First-principles data

formula	symmetry	system	method	remark	surface energy σ [J/m²]
MnTe	F-43m	(100) surface	r²SCAN+rVV10	-	0.51
Cu2RhIrRe2S8	P-1	(01-1) surface	r²SCAN	-	0.53
Cs3CaInSn3(111) surface	Pnma	-	r²SCAN	may be polar	0.26
BaSrCa2Si2(011) surface	Pmn21	-	r²SCAN	-	0.69
Ir2WO6(120) surface	Pbcn	-	r²SCAN	-	1.57
Rb3AsSe4(011) surface	Pnma	-	r²SCAN	-	0.20
LiBi2OsO6(10-11) surface	R3	-	r²SCAN	-	0.53
K5SiP3(100) surface	P21/c	-	r²SCAN	-	0.26
RuO2	Pa-3	(111) surface	r²SCAN	-	1.46
Mo3Al2C(321) surface	P4132	-	r²SCAN	-	2.35
W3BC2(10-11) surface	P-6m2	-	r²SCAN	-	2.96
KBiMgIrO6(01-12) surface	R3	-	r²SCAN	may be polar	0.80
FeNi(111) surface	Fd-3m	-	PBEsol	-	2.28
pseudowollastonite-type barium metagermanate(100) surface	-	-	r²SCAN	-	0.64
VFe(105) surface	I4/mcm	-	PBEsol	-	2.68
Au3Ga5Al	P3m1	(10-12) surface	r²SCAN	-	0.87
Rb3AsTeSeS2(001) surface	P21/c	-	r²SCAN	-	0.19
Mn3CoNi2(13-1) surface	C2/m	-	r²SCAN	-	1.80
NaBaHgSb	P4/nmm	(100) surface	r²SCAN	-	0.41
Cu2MgSiTe4(101) surface	I-42m	-	r²SCAN	-	0.41
Cd4TeSeS2	I-42m	(110) surface	r²SCAN+rVV10	-	0.47
ScNi5	P6/mmm	(21-31) surface	r²SCAN	-	2.23
LiNdBe2F8(110) surface	P21	-	r²SCAN	-	0.49
Co3Ni3C(0001) surface	P-3m1	-	r²SCAN	-	0.10
Cd3InCr8AsS15	Pm	(100) surface	r²SCAN	may be polar	0.93
thiospinel CuV2S4(311) surface	-	-	r²SCAN+rVV10	-	0.77
Ni5Zn	P63/mcm	(11-20) surface	r²SCAN	-	1.97
Ti2V3N5(31-2) surface	C2/m	-	r²SCAN	-	1.52
MnCoB(001) surface	Fmmm	-	r²SCAN	-	2.66
CuHgO2(010) surface	P21/c	-	r²SCAN	-	0.68
RbTiTe2(10-11) surface	R-3m	-	r²SCAN+rVV10	-	0.35
Na2HgO2(211) surface	I4/mmm	-	r²SCAN	-	0.42